First-principles data

rev-vdW-DF2 on r2SCAN+rVV10 geometries gives one He atom in Na2Si2O5 in non-crystalline form (at one cell's bottleneck, in a ring of 4 Na, 1 Si and 5 O atoms, centred 1.21 Å from the nearest atom of the undisturbed glass, closest contact He to Na 1.92 Å) (remark: not checked against measurements; a learned potential made the glass; bonds of the glass change) a barrier to permeation (highest point of the easiest path through the glass, relative to the free gas) of 0.67 eV and a barrier to diffusion (highest point of the easiest path through the glass, relative to the lowest site) of 0.70 eV.

rev-vdW-DF2 on r2SCAN+rVV10 geometries gives one Ar atom in La2Si2O7 in non-crystalline form (at one cell's bottleneck, in a ring of 2 La, 2 Si and 4 O atoms, centred 1.89 Å from the nearest atom of the undisturbed glass, closest contact Ar to O 2.49 Å) (remark: not checked against measurements; a learned potential made the glass; bonds of the glass change) a barrier to permeation (highest point of the easiest path through the glass, relative to the free gas) of 2.86 eV and a barrier to diffusion (highest point of the easiest path through the glass, relative to the lowest site) of 2.41 eV.

r2SCAN on r2SCAN+rVV10 geometries gives one Kr atom in amorphous LaAlO3 (at one cell's bottleneck, centred 1.93 Å from the nearest atom of the undisturbed glass, closest contact Kr to O 2.66 Å) (remark: not checked against measurements; a learned potential made the glass; bonds of the glass change) a barrier to permeation (highest point of the easiest path through the glass, relative to the free gas) of 3.55 eV and a barrier to diffusion (highest point of the easiest path through the glass, relative to the lowest site) of 1.94 eV.

r2SCAN on r2SCAN+rVV10 geometries gives one N2 molecule in amorphous TiSi2O6 (at one cell's bottleneck, in a ring of 2 Ti, 4 Si and 6 O atoms, centred 2.24 Å from the nearest atom of the undisturbed glass, closest contact N to O 2.55 Å) (remark: not checked against measurements; a learned potential made the glass; bonds of the glass change) a barrier to permeation (highest point of the easiest path through the glass, relative to the free gas) of 1.21 eV and a barrier to diffusion (highest point of the easiest path through the glass, relative to the lowest site) of 1.29 eV.

PBE0-D3(BJ) on r2SCAN+rVV10 geometries predicts that one H2 molecule in Zr2Al2O7 in non-crystalline form (at one cell's bottleneck, in a ring of 3 Al, 1 Zr and 4 O atoms, centred 1.64 Å from the nearest atom of the undisturbed glass, closest contact H to O 1.76 Å) (remark: not checked against measurements; a learned potential made the glass; for the intact gas, which may also react with the glass; a lower path may be missing) has a barrier to permeation (highest point of the easiest path through the glass, relative to the free gas) of 2.02 eV and a barrier to diffusion (highest point of the easiest path through the glass, relative to the lowest site) of 1.98 eV.

PBE0-D3(BJ) on r2SCAN+rVV10 geometries gives one Kr atom in hydrogenated amorphous silicon, with 10% H (modelled as H12Si108) (at one cell's bottleneck, in a ring of 16 Si atoms, centred 1.36 Å from the nearest atom of the undisturbed glass, closest contact Kr to H 2.31 Å) (remark: not checked against measurements; a learned potential made the glass) a barrier to permeation (highest point of the easiest path through the glass, relative to the free gas) of 2.23 eV and a barrier to diffusion (highest point of the easiest path through the glass, relative to the lowest site) of 2.03 eV.

rev-vdW-DF2 on r2SCAN+rVV10 geometries gives one Xe atom in bond-switching model of amorphous SiO2 at normal density (at one cell's bottleneck, in a ring of 7 Si and 7 O atoms, centred 2.21 Å from the nearest atom of the undisturbed glass, closest contact Xe to O 2.74 Å) (remark: not checked against measurements; the glass is a bond-switching model) a barrier to permeation (highest point of the easiest path through the glass, relative to the free gas) of 2.24 eV and a barrier to diffusion (highest point of the easiest path through the glass, relative to the lowest site) of 2.62 eV.

r2SCAN on r2SCAN+rVV10 geometries gives one triplet O2 molecule in Ta2O5 in non-crystalline form (at one supercell's bottleneck, with a closest O–O contact of 2.29 Å and its centre 2.19 Å from the nearest atom of the empty host) (remark: not checked against measurements; a learned potential made the glass; bonds of the glass change; the search can miss sites where the gas takes an electron or reacts; the gas only turns or shifts at the saddle; the top is approximate, as no saddle converged) a barrier to permeation (highest point of the easiest path through the glass, relative to the free gas) of 2.36 eV and a barrier to diffusion (highest point of the easiest path through the glass, relative to the lowest site) of 2.04 eV.